Relaxed structures from a DFT study of Al substituting for Cu at the coincidence interface of Al-terminated θ-CuAl2(001) with N-terminated WC-type TaN(0001)

They can include metastable forms and reference structures, such as a clean host or a free molecule. Learned potentials proposed many of the starting structures, and made any amorphous part.

A periodic cell (Al71Cu34N60Ta45), relaxed in r2SCAN with the first 48 atoms held:
210
Lattice="6.0007 6.0007 0 -12.0015 6.0007 0 1.5852 -1.3009 23.6396" pbc="T T T"
Al -7.888 7.92 0.048
Al -6.101 5.564 0.121
Cu -2.649 1.955 0.207
Cu -4.348 3.861 0.344
Cu -5.014 10.534 0.313
Cu 1.982 3.506 0.373
Ta 2.414 3.296 19.545
Ta -8.792 6.501 19.523
Ta 0.441 1.294 19.583
Ta -2.379 2.1 19.61
Ta -5.167 2.895 19.628
Ta -8.007 3.704 19.608
Ta -0.363 4.107 19.622
Ta 4.445 5.267 19.611
Ta -6.003 5.741 19.588
Ta 1.62 6.073 19.624
Ta -3.972 7.672 19.572
Ta -6.811 8.509 19.629
Ta -4.737 10.483 19.587
Ta -3.17 4.881 19.679
Ta -1.151 6.881 19.659
N 3.539 2.09 20.931
N -4.884 4.519 20.934
N -5.588 7.357 20.91
N 1.65 0.088 20.95
N -1.157 0.886 21.026
N -3.944 1.644 20.988
N 0.851 2.896 20.973
N -1.916 3.66 20.967
N 5.71 4.121 21.015
N 2.834 4.846 21.013
N -7.643 5.353 20.952
N 0.045 5.705 20.963
N -2.757 6.54 20.968
N -3.585 9.213 20.992
N -0.752 8.518 21.182
Al 0.135 -0.305 21.998
Al -0.708 2.571 22.012
Al -6.489 4.3 21.966
Al 3.184 6.413 22.008
Al -2.411 8.03 22.04
Al -5.239 8.851 21.987
Al 2.431 3.262 22.124
Cu -4.394 6.072 22.137
Al -8.789 6.513 22.086
Al 0.871 7.958 22.419
Cu -2.256 4.601 22.759
Al 0.235 5.35 22.809
Cu -0.264 2.597 0.234
Cu 0.582 7.696 0.603
Cu 4.336 4.395 0.689
Cu -1.967 4.685 0.663
Cu -8.52 5.158 0.697
Cu -5.388 7.981 0.735
Al -10.361 6.823 1.013
Al 2.297 5.92 1.39
Al -3.912 6.041 1.702
Al -3.27 8.93 1.654
Al -1.067 0.705 1.767
Al -1.298 6.942 2.039
Al 0.15 4.275 2.124
Al -5.965 3.786 2.219
Al -3.098 2.733 2.323
Al -7.175 6.732 2.295
Al -8.893 8.742 2.404
Al -5.971 9.884 2.412
Cu 0.808 1.924 3.023
Cu -8.11 4.613 3.115
Cu -2.134 4.849 3.119
Cu 0.842 7.582 3.137
Cu 3.914 4.862 3.182
Cu -5.088 7.698 3.179
Al -9.24 6.712 4.239
Al -1.172 2.74 4.342
Al -4.261 3.807 4.435
Al 5.919 5.776 4.396
Al -3.1 6.809 4.396
Al 2.894 6.77 4.392
Al -4.152 9.79 4.384
Al 1.774 3.87 4.524
Al -6.099 5.666 4.483
Al -0.112 5.704 4.54
Al -7.245 8.647 4.525
Al -1.186 8.667 4.463
Cu -8.2 4.788 5.521
Cu -2.168 4.763 5.514
Cu 0.816 1.754 5.57
Cu 3.887 4.773 5.643
Cu 0.84 7.713 5.648
Cu -5.138 7.78 5.561
Al -3.091 2.754 6.564
Al -1.205 0.837 6.735
Al 2.886 2.633 6.689
Al -4.219 5.695 6.679
Al -10.21 5.813 6.702
Al -3.143 8.77 6.742
Al -0.132 3.673 6.813
Al -6.212 3.811 6.75
Al -7.169 6.808 6.783
Al -1.262 6.755 6.803
Al -6.206 9.78 6.802
Al 1.935 5.588 6.865
Cu -2.118 4.673 7.974
Cu -8.262 4.777 7.971
Cu -5.098 7.806 7.998
Al 0.92 7.726 8.162
Cu -4.375 4 8.627
Al -4.899 10.557 8.948
Al 0.412 1.388 8.956
Al -2.374 2.214 9.014
Al 4.333 5.29 8.962
Al -8.856 6.866 9.011
Al 2.263 3.461 9.09
Al -6.137 5.73 9.084
Al -3.356 6.433 9.098
Cu -6.739 3.192 9.207
Cu -7.02 8.758 9.171
Cu -0.25 3.917 9.323
Cu 1.845 5.909 9.349
Cu -0.897 6.545 9.314
Cu -3.2 8.89 9.274
Al 4.024 3.699 11.247
Al -9.172 4.867 11.171
Al 5.992 5.738 11.208
Al -7.183 6.922 11.215
Al 0.523 7.254 11.238
Al -2.221 7.966 11.213
Al -5.155 8.904 11.168
Al 2.001 1.705 11.265
Al -0.824 2.547 11.292
Al -6.306 4.102 11.337
Al 1.215 4.503 11.302
Al -1.535 5.204 11.265
Al 3.181 6.549 11.289
Al -4.39 6.021 11.365
N -1.179 0.901 12.323
N -7.598 5.286 12.296
N -10.379 6.086 12.31
N -5.564 7.321 12.285
N -8.372 8.089 12.327
N -0.742 8.466 12.349
N -3.567 9.29 12.332
N -6.363 10.103 12.306
N 0.841 2.88 12.362
N -1.911 3.709 12.408
N -4.826 4.539 12.418
N 2.849 4.872 12.357
N 0.046 5.679 12.392
N -2.747 6.475 12.356
N 2.013 7.631 12.402
Ta 0.422 1.291 13.804
Ta -2.39 2.111 13.779
Ta -5.152 2.89 13.783
Ta 2.437 3.285 13.814
Ta -0.362 4.089 13.836
Ta -3.17 4.874 13.787
Ta 4.431 5.297 13.803
Ta -5.986 5.704 13.808
Ta 1.635 6.083 13.832
Ta -8.778 6.487 13.784
Ta -1.162 6.885 13.828
Ta -3.965 7.699 13.793
Ta -6.766 8.499 13.786
Ta -1.976 9.687 13.793
Ta -4.772 10.494 13.782
N 1.624 0.089 15.224
N -1.18 0.898 15.238
N -3.975 1.697 15.246
N 3.632 2.092 15.225
N 0.828 2.887 15.247
N -1.978 3.696 15.248
N 5.63 4.095 15.228
N -4.777 4.497 15.237
N 2.837 4.893 15.248
N -7.581 5.288 15.23
N -2.774 6.489 15.247
N -5.572 7.303 15.232
N -0.769 8.496 15.245
N -3.573 9.294 15.228
N 0.024 5.699 15.271
Ta 0.424 1.289 16.689
Ta -2.374 2.093 16.705
Ta -5.173 2.894 16.711
Ta 2.43 3.292 16.688
Ta -7.967 3.685 16.696
Ta -0.375 4.093 16.717
Ta -3.173 4.891 16.719
Ta 4.433 5.294 16.7
Ta -5.971 5.692 16.695
Ta 1.63 6.096 16.717
Ta -8.772 6.488 16.671
Ta -1.17 6.893 16.724
Ta -3.968 7.686 16.693
Ta -6.769 8.494 16.691
Ta -4.771 10.488 16.686
N 1.616 0.093 18.101
N -1.176 0.891 18.125
N -3.978 1.7 18.146
N 3.625 2.1 18.098
N 0.821 2.89 18.113
N 5.629 4.094 18.127
N 2.836 4.899 18.126
N -7.58 5.294 18.11
N -5.589 7.308 18.111
N -0.772 8.5 18.148
N -3.57 9.29 18.116
N -1.982 3.697 18.153
N -4.777 4.498 18.151
N 0.025 5.701 18.151
N -2.765 6.478 18.152

A periodic cell (Al71Cu34N60Ta45), relaxed in r2SCAN with the first 48 atoms held:
210
Lattice="6.0007 6.0007 0 -12.0015 6.0007 0 1.5852 -1.3009 23.6396" pbc="T T T"
Al -7.888 7.92 0.048
Al -6.101 5.564 0.121
Cu -2.649 1.955 0.207
Cu -4.348 3.861 0.344
Cu -5.014 10.534 0.313
Cu 1.982 3.506 0.373
Ta 2.414 3.296 19.545
Ta -8.792 6.501 19.523
Ta 0.441 1.294 19.583
Ta -2.379 2.1 19.61
Ta -5.167 2.895 19.628
Ta -8.007 3.704 19.608
Ta -0.363 4.107 19.622
Ta 4.445 5.267 19.611
Ta -6.003 5.741 19.588
Ta 1.62 6.073 19.624
Ta -3.972 7.672 19.572
Ta -6.811 8.509 19.629
Ta -4.737 10.483 19.587
Ta -3.17 4.881 19.679
Ta -1.151 6.881 19.659
N 3.539 2.09 20.931
N -4.884 4.519 20.934
N -5.588 7.357 20.91
N 1.65 0.088 20.95
N -1.157 0.886 21.026
N -3.944 1.644 20.988
N 0.851 2.896 20.973
N -1.916 3.66 20.967
N 5.71 4.121 21.015
N 2.834 4.846 21.013
N -7.643 5.353 20.952
N 0.045 5.705 20.963
N -2.757 6.54 20.968
N -3.585 9.213 20.992
N -0.752 8.518 21.182
Al 0.135 -0.305 21.998
Al -0.708 2.571 22.012
Al -6.489 4.3 21.966
Al 3.184 6.413 22.008
Al -2.411 8.03 22.04
Al -5.239 8.851 21.987
Al 2.431 3.262 22.124
Cu -4.394 6.072 22.137
Al -8.789 6.513 22.086
Al 0.871 7.958 22.419
Cu -2.256 4.601 22.759
Al 0.235 5.35 22.809
Cu -0.265 2.593 0.228
Cu 0.597 7.691 0.599
Cu 4.325 4.407 0.687
Cu -1.952 4.673 0.659
Cu -8.523 5.178 0.684
Cu -5.371 7.979 0.715
Al -10.367 6.827 1.018
Al 2.3 5.913 1.396
Al -3.244 8.927 1.622
Al -3.893 6.03 1.688
Al -1.064 0.703 1.779
Al -1.274 6.923 2.023
Al 0.176 4.244 2.14
Al -5.923 3.782 2.216
Al -3.079 2.731 2.323
Al -7.166 6.753 2.29
Al -8.9 8.749 2.41
Al -6.005 9.851 2.394
Cu 0.82 1.902 3.049
Cu -8.075 4.614 3.071
Cu -2.099 4.835 3.11
Cu 0.868 7.559 3.128
Cu -5.063 7.694 3.142
Cu 3.919 4.855 3.211
Al -9.225 6.719 4.246
Al -3.077 6.79 4.347
Al -4.147 9.827 4.292
Al -1.145 2.723 4.358
Al -4.233 3.792 4.435
Al -6.068 5.659 4.446
Al 5.927 5.778 4.407
Al 2.915 6.759 4.412
Al -1.149 8.655 4.414
Al -0.074 5.68 4.534
Al 1.82 3.833 4.581
Al -7.269 8.658 4.557
Cu -8.171 4.796 5.464
Cu -2.139 4.755 5.503
Cu -5.136 7.775 5.507
Cu 0.856 1.741 5.609
Cu 0.857 7.697 5.64
Cu 3.92 4.77 5.698
Al -3.088 8.734 6.479
Al -3.06 2.728 6.553
Al -4.191 5.672 6.631
Al -6.168 3.794 6.709
Al -10.179 5.781 6.699
Al -7.164 6.836 6.745
Al -1.158 0.82 6.774
Al -0.102 3.677 6.807
Al -1.247 6.75 6.794
Al -6.139 9.749 6.807
Al 2.854 2.728 6.892
Al 1.926 5.585 6.857
Cu -8.193 4.774 7.879
Cu -4.99 7.753 7.925
Cu -2.074 4.652 7.951
Al 0.94 7.689 8.172
Cu -4.327 3.951 8.559
Al 0.519 1.514 8.898
Al 4.174 5.115 8.853
Al -2.305 2.186 8.992
Al -8.811 6.84 9.026
Al -4.985 10.671 8.99
Al -6.109 5.744 9.075
Al -3.395 6.265 9.128
Al -3.058 8.855 9.069
Cu -6.641 3.244 9.201
Cu -6.913 8.669 9.189
Cu 2.394 3.268 9.288
Cu -0.201 3.952 9.315
Cu 1.79 5.819 9.33
Cu -0.965 6.618 9.315
Al 4.012 3.685 11.229
Al -9.201 4.914 11.203
Al 5.968 5.755 11.203
Al -7.17 6.913 11.233
Al 0.517 7.237 11.232
Al -5.185 8.924 11.184
Al 2.008 1.716 11.271
Al -0.83 2.554 11.283
Al 1.245 4.468 11.276
Al -1.516 5.202 11.26
Al 3.165 6.55 11.261
Al -2.233 7.958 11.258
Al -6.312 4.104 11.354
Al -4.397 6.029 11.398
N -1.185 0.902 12.312
N -7.598 5.288 12.312
N -10.389 6.096 12.318
N -5.566 7.321 12.309
N -8.365 8.083 12.336
N -3.569 9.289 12.309
N -6.374 10.11 12.309
N 0.836 2.876 12.366
N -1.914 3.712 12.404
N -4.83 4.537 12.428
N 2.851 4.873 12.356
N 0.047 5.674 12.389
N -2.751 6.474 12.374
N 2.007 7.63 12.394
N -0.747 8.467 12.357
Ta 0.418 1.292 13.805
Ta -2.394 2.109 13.773
Ta -5.155 2.887 13.785
Ta 2.436 3.286 13.814
Ta -0.363 4.088 13.833
Ta -3.171 4.872 13.791
Ta 4.426 5.298 13.801
Ta -5.988 5.702 13.821
Ta 1.633 6.081 13.826
Ta -8.779 6.488 13.793
Ta -1.163 6.883 13.834
Ta -3.969 7.701 13.802
Ta -6.769 8.5 13.793
Ta -1.98 9.688 13.798
Ta -4.778 10.497 13.784
N 1.62 0.09 15.227
N -1.183 0.898 15.238
N -3.977 1.696 15.244
N 3.63 2.093 15.229
N 0.826 2.887 15.247
N -1.98 3.695 15.247
N 5.627 4.097 15.23
N -4.777 4.495 15.242
N 2.834 4.893 15.247
N -7.584 5.288 15.236
N -5.574 7.304 15.239
N -0.771 8.495 15.248
N -3.576 9.295 15.231
N 0.023 5.698 15.271
N -2.775 6.489 15.252
Ta 0.421 1.29 16.69
Ta -2.375 2.093 16.703
Ta -5.174 2.893 16.712
Ta 2.428 3.293 16.688
Ta -7.968 3.685 16.699
Ta -0.376 4.093 16.716
Ta -3.174 4.89 16.721
Ta 4.431 5.294 16.699
Ta -5.972 5.692 16.7
Ta 1.629 6.095 16.715
Ta -8.774 6.489 16.674
Ta -1.17 6.892 16.726
Ta -3.969 7.686 16.697
Ta -6.771 8.495 16.694
Ta -4.773 10.489 16.688
N 1.614 0.094 18.101
N -1.177 0.891 18.125
N -3.978 1.7 18.146
N 3.623 2.1 18.099
N 0.82 2.89 18.113
N 5.628 4.094 18.128
N 2.835 4.899 18.126
N -7.581 5.293 18.112
N -5.59 7.308 18.113
N -0.773 8.499 18.149
N -3.571 9.291 18.117
N -1.983 3.697 18.153
N -4.778 4.497 18.152
N 0.024 5.7 18.151
N -2.766 6.478 18.153

A periodic cell (Al70Cu35N60Ta45), relaxed in r2SCAN with the first 48 atoms held:
210
Lattice="6.0007 6.0007 0 -12.0015 6.0007 0 1.5852 -1.3009 23.6396" pbc="T T T"
Al -7.888 7.92 0.048
Al -6.101 5.564 0.121
Cu -2.649 1.955 0.207
Cu -4.348 3.861 0.344
Cu -5.014 10.534 0.313
Cu 1.982 3.506 0.373
Ta 2.414 3.296 19.545
Ta -8.792 6.501 19.523
Ta 0.441 1.294 19.583
Ta -2.379 2.1 19.61
Ta -5.167 2.895 19.628
Ta -8.007 3.704 19.608
Ta -0.363 4.107 19.622
Ta 4.445 5.267 19.611
Ta -6.003 5.741 19.588
Ta 1.62 6.073 19.624
Ta -3.972 7.672 19.572
Ta -6.811 8.509 19.629
Ta -4.737 10.483 19.587
Ta -3.17 4.881 19.679
Ta -1.151 6.881 19.659
N 3.539 2.09 20.931
N -4.884 4.519 20.934
N -5.588 7.357 20.91
N 1.65 0.088 20.95
N -1.157 0.886 21.026
N -3.944 1.644 20.988
N 0.851 2.896 20.973
N -1.916 3.66 20.967
N 5.71 4.121 21.015
N 2.834 4.846 21.013
N -7.643 5.353 20.952
N 0.045 5.705 20.963
N -2.757 6.54 20.968
N -3.585 9.213 20.992
N -0.752 8.518 21.182
Al 0.135 -0.305 21.998
Al -0.708 2.571 22.012
Al -6.489 4.3 21.966
Al 3.184 6.413 22.008
Al -2.411 8.03 22.04
Al -5.239 8.851 21.987
Al 2.431 3.262 22.124
Cu -4.394 6.072 22.137
Al -8.789 6.513 22.086
Al 0.871 7.958 22.419
Cu -2.256 4.601 22.759
Al 0.235 5.35 22.809
Cu -0.269 2.601 0.236
Cu 0.584 7.697 0.606
Cu 4.337 4.396 0.697
Cu -1.965 4.685 0.665
Cu -8.521 5.168 0.703
Cu -5.39 7.984 0.738
Al -10.368 6.829 1.02
Al 2.297 5.918 1.395
Al -3.911 6.042 1.703
Al -3.272 8.937 1.66
Al -1.069 0.711 1.783
Al -1.296 6.946 2.042
Al 0.158 4.272 2.135
Al -5.963 3.792 2.223
Al -3.099 2.742 2.324
Al -7.174 6.742 2.301
Al -8.9 8.752 2.415
Al -5.976 9.888 2.423
Cu 0.807 1.924 3.044
Cu -8.108 4.623 3.119
Cu -2.128 4.854 3.123
Cu 0.842 7.589 3.144
Cu 3.914 4.867 3.204
Cu -5.086 7.703 3.179
Al -9.242 6.726 4.262
Al -1.169 2.746 4.359
Al -4.258 3.815 4.442
Al 5.916 5.789 4.425
Al -3.099 6.816 4.398
Al 2.892 6.776 4.41
Al -4.151 9.799 4.391
Al -6.1 5.674 4.492
Al -0.103 5.707 4.547
Al -1.189 8.674 4.469
Al 1.793 3.858 4.569
Al -7.275 8.669 4.556
Cu -8.2 4.798 5.525
Cu -2.169 4.774 5.521
Cu 0.829 1.769 5.602
Cu -5.147 7.789 5.555
Cu 3.887 4.792 5.686
Cu 0.838 7.727 5.657
Al -3.096 2.769 6.577
Al -4.219 5.702 6.68
Al -10.206 5.822 6.711
Al -1.197 0.853 6.761
Al -0.143 3.706 6.807
Al -6.212 3.817 6.756
Al -7.207 6.849 6.773
Al -1.26 6.772 6.806
Al -3.145 8.786 6.752
Al -6.175 9.787 6.792
Al 2.822 2.758 6.886
Al 1.893 5.611 6.854
Cu -2.117 4.693 7.99
Cu -8.263 4.799 7.971
Cu -5.094 7.798 7.978
Al 0.931 7.73 8.195
Cu -4.367 4.003 8.64
Al 0.492 1.497 8.901
Al 4.183 5.162 8.866
Al -2.317 2.201 9.003
Al -8.836 6.894 9.027
Al -4.941 10.611 8.955
Al -6.139 5.743 9.074
Al -3.36 6.465 9.097
Cu -6.757 3.204 9.198
Cu -6.997 8.726 9.165
Cu 2.37 3.296 9.284
Cu -0.215 3.944 9.312
Cu 1.785 5.837 9.329
Cu -0.907 6.562 9.318
Cu -3.235 8.931 9.286
Al 4.007 3.69 11.233
Al -9.174 4.877 11.168
Al 5.982 5.744 11.193
Al -7.18 6.916 11.231
Al 0.518 7.233 11.242
Al -2.226 7.969 11.209
Al -5.16 8.908 11.168
Al 2.007 1.71 11.273
Al -0.829 2.55 11.286
Al -6.306 4.099 11.335
Al 1.242 4.468 11.273
Al -1.521 5.202 11.261
Al 3.168 6.551 11.261
Al -4.387 6.022 11.366
N -1.181 0.898 12.309
N -7.596 5.283 12.298
N -10.38 6.087 12.305
N -5.563 7.32 12.287
N -8.366 8.084 12.334
N -0.743 8.464 12.344
N -3.568 9.291 12.331
N -6.369 10.103 12.294
N 0.837 2.874 12.364
N -1.912 3.709 12.402
N -4.826 4.537 12.414
N 2.85 4.873 12.355
N 0.049 5.671 12.389
N -2.747 6.474 12.353
N 2.01 7.628 12.394
Ta 0.42 1.289 13.801
Ta -2.392 2.108 13.772
Ta -5.152 2.887 13.78
Ta 2.437 3.284 13.812
Ta -0.362 4.087 13.832
Ta -3.169 4.872 13.784
Ta 4.43 5.296 13.797
Ta -5.985 5.702 13.808
Ta 1.635 6.079 13.827
Ta -8.778 6.485 13.786
Ta -1.162 6.882 13.825
Ta -3.965 7.699 13.792
Ta -6.766 8.499 13.786
Ta -1.977 9.685 13.791
Ta -4.774 10.494 13.778
N 1.622 0.088 15.223
N -1.181 0.896 15.235
N -3.975 1.695 15.242
N 3.632 2.091 15.224
N 0.827 2.886 15.245
N -1.978 3.694 15.245
N 5.629 4.095 15.226
N -4.776 4.495 15.236
N 2.836 4.892 15.245
N -7.582 5.287 15.23
N -2.774 6.488 15.246
N -5.571 7.302 15.232
N -0.769 8.494 15.243
N -3.573 9.293 15.227
N 0.024 5.697 15.268
Ta 0.423 1.289 16.688
Ta -2.374 2.092 16.702
Ta -5.173 2.892 16.709
Ta 2.43 3.292 16.687
Ta -7.967 3.684 16.695
Ta -0.375 4.092 16.715
Ta -3.173 4.89 16.717
Ta 4.433 5.293 16.697
Ta -5.971 5.691 16.694
Ta 1.63 6.095 16.714
Ta -8.773 6.487 16.671
Ta -1.17 6.891 16.722
Ta -3.968 7.685 16.692
Ta -6.769 8.494 16.69
Ta -4.771 10.487 16.685
N 1.616 0.093 18.1
N -1.176 0.891 18.123
N -3.977 1.7 18.145
N 3.625 2.1 18.097
N 0.821 2.889 18.112
N 5.629 4.094 18.126
N 2.836 4.898 18.125
N -7.58 5.293 18.11
N 0.025 5.7 18.15
N -5.589 7.307 18.111
N -0.772 8.499 18.148
N -3.57 9.29 18.115
N -1.982 3.697 18.152
N -4.777 4.497 18.15
N -2.765 6.478 18.151

A slab (Al71Cu34N60Ta45), relaxed in r2SCAN with the first 48 atoms held:
210
Lattice="6.0007 6.0007 0 -12.0015 6.0007 0 0 0 35.67" pbc="T T F"
Ta 0.441 1.294 13.439
Ta 2.414 3.296 13.401
Ta -6.003 5.741 13.444
Ta -8.792 6.501 13.379
Ta -3.972 7.672 13.428
Ta -4.737 10.483 13.443
Ta -2.379 2.1 13.466
Ta -5.167 2.895 13.484
Ta -0.363 4.107 13.478
Ta -3.17 4.881 13.535
Ta 4.445 5.267 13.467
Ta 1.62 6.073 13.479
Ta -1.151 6.881 13.515
Ta -6.811 8.509 13.485
Ta -2.006 9.705 13.464
N 0.851 2.896 14.829
N -1.916 3.66 14.823
N -4.884 4.519 14.79
N -7.643 5.353 14.808
N 0.045 5.705 14.819
N -10.351 6.089 14.806
N -2.757 6.54 14.824
N -5.588 7.357 14.766
N 2.057 7.645 14.844
N -8.462 8.091 14.787
N -3.585 9.213 14.848
N -1.157 0.886 14.882
N 2.834 4.846 14.869
N -6.291 10.122 14.871
N -0.752 8.518 15.038
Al -6.489 4.3 15.822
Al -5.239 8.851 15.843
Al -0.708 2.571 15.868
Al 3.184 6.413 15.864
Al -8.789 6.513 15.942
Al -2.411 8.03 15.896
Al -5.866 11.696 15.854
Al 2.431 3.262 15.98
Cu -4.394 6.072 15.993
Al 0.871 7.958 16.275
Cu -2.256 4.601 16.615
Al 0.235 5.35 16.665
Al -6.303 6.619 17.544
Al -4.516 4.263 17.617
Cu -1.063 0.654 17.703
Cu -2.762 2.56 17.84
Cu -3.429 9.233 17.809
Cu -8.434 8.206 17.868
N -1.25 0.968 6.515
N 0.751 2.969 6.51
N -2.046 3.766 6.535
N -4.841 4.563 6.535
N 2.753 4.971 6.513
N -7.643 5.363 6.508
N -0.045 5.766 6.534
N -10.449 6.167 6.499
N -2.842 6.563 6.536
N -5.645 7.365 6.512
N 1.956 7.767 6.533
N -8.447 8.169 6.498
N -0.841 8.562 6.533
N -3.644 9.365 6.512
N -6.45 10.17 6.506
Ta 0.403 1.316 7.564
Ta -2.394 2.114 7.592
Ta -5.192 2.912 7.6
Ta 2.405 3.318 7.561
Ta -0.393 4.114 7.589
Ta -3.191 4.912 7.605
Ta 4.405 5.317 7.573
Ta -5.994 5.714 7.578
Ta 1.607 6.115 7.591
Ta -8.796 6.516 7.553
Ta -1.191 6.912 7.603
Ta -3.994 7.715 7.579
Ta -6.795 8.516 7.566
Ta -1.992 9.714 7.578
Ta -4.796 10.516 7.564
N -1.177 0.893 9.141
N 0.822 2.896 9.135
N 2.827 4.899 9.139
N -7.568 5.285 9.136
N -10.377 6.09 9.124
N -5.57 7.291 9.14
N -8.372 8.095 9.124
N -3.567 9.287 9.14
N -6.373 10.092 9.134
N -1.975 3.694 9.162
N -4.768 4.488 9.163
N 0.027 5.695 9.161
N -2.766 6.486 9.165
N 2.027 7.694 9.161
N -0.768 8.487 9.162
Ta 0.423 1.292 10.541
Ta 2.426 3.294 10.534
Ta -8.775 6.49 10.525
Ta -6.774 8.494 10.546
Ta -4.773 10.489 10.542
Ta -2.374 2.093 10.57
Ta -5.172 2.892 10.581
Ta -0.375 4.093 10.568
Ta -3.172 4.889 10.588
Ta 4.429 5.293 10.554
Ta -5.971 5.692 10.555
Ta 1.628 6.094 10.569
Ta -1.17 6.891 10.585
Ta -3.97 7.686 10.554
Ta -1.968 9.687 10.557
N -1.175 0.89 11.993
N 0.82 2.891 11.978
N -1.98 3.698 12.025
N -4.779 4.498 12.026
N 2.835 4.899 11.992
N -7.58 5.293 11.98
N 0.025 5.701 12.018
N -10.387 6.095 11.968
N -2.763 6.479 12.026
N -5.59 7.309 11.982
N 2.022 7.7 12.018
N -8.379 8.103 11.964
N -0.774 8.499 12.023
N -3.571 9.29 11.986
N -6.373 10.095 11.997
Cu -10.681 7.284 17.733
Cu 2.152 6.4 18.087
Cu -0.393 3.392 18.168
Cu -6.93 3.858 18.214
Cu -3.793 6.681 18.243
Cu -6.062 9.096 18.192
Al -8.782 5.523 18.514
Al 3.876 4.617 18.892
Al -2.351 4.721 19.232
Al -1.688 7.646 19.214
Al -5.494 11.422 19.308
Al 0.274 5.651 19.53
Al 1.725 2.976 19.601
Al -4.425 2.522 19.705
Al -1.501 1.473 19.809
Al -5.576 5.433 19.809
Al -7.306 7.448 19.899
Al -4.361 8.596 19.926
Cu -9.597 6.635 20.539
Cu -0.544 3.565 20.638
Cu 2.415 6.34 20.604
Cu -6.54 3.352 20.683
Cu -3.496 6.4 20.709
Cu -6.491 9.557 20.704
Al -7.613 5.438 21.798
Al 4.485 5.508 21.819
Al 0.417 1.463 21.861
Al -2.672 2.534 21.921
Al -1.501 5.519 21.914
Al -2.56 8.492 21.932
Al -4.474 10.481 21.908
Al -4.519 4.365 22.017
Al 1.456 4.444 21.982
Al -5.645 7.369 22.015
Al 0.393 7.395 21.961
Al -8.627 8.573 22.001
Cu -6.588 3.458 23.137
Cu -0.573 3.47 23.051
Cu -9.584 6.487 23.095
Cu -3.54 6.461 23.106
Cu 2.395 6.458 23.13
Cu -6.545 9.485 23.208
Al -1.6 1.505 24.078
Al 3.374 4.4 24.11
Al -5.683 11.616 24.119
Al -2.636 4.373 24.207
Al -8.626 4.482 24.182
Al 0.32 5.461 24.244
Al -4.527 8.498 24.195
Al -4.601 2.48 24.336
Al 1.475 2.454 24.35
Al -5.612 5.511 24.264
Al -7.594 7.414 24.3
Al -1.554 7.441 24.318
Cu -0.558 3.39 25.541
Cu -6.639 3.383 25.63
Cu -3.555 6.551 25.557
Al 2.516 6.337 25.801
Al -6.577 9.736 25.949
Cu -5.761 7.387 26.233
Cu -2.882 2.681 26.283
Al -10.089 5.834 26.28
Al -0.764 0.857 26.414
Al -3.214 9.121 26.403
Cu 2.796 4.04 26.481
Al -7.386 5.529 26.496
Al -4.73 4.616 26.702
Al -2.03 5.039 26.728
Cu 0.405 5.429 26.734
Cu -8.283 7.762 26.737
Cu 1.262 2.177 26.837
Cu -1.455 7.41 26.989
Al 0.964 7.88 27.447
Al -3.714 6.998 28.116
Al -0.513 3.312 28.154
Al 4.605 4.883 28.325
Al -1.149 9.492 28.299
Al -4.637 10.105 28.442
Al -2.486 1.467 28.6
Al -6.518 8.15 28.571
Al 1.855 5.33 28.739
Al 0.573 0.763 28.796
Al 2.712 2.808 28.848
Al -8.621 6.082 28.863
Al -3.258 4.089 29.006
Al -0.907 5.925 29.018
Al -5.759 5.596 29.083
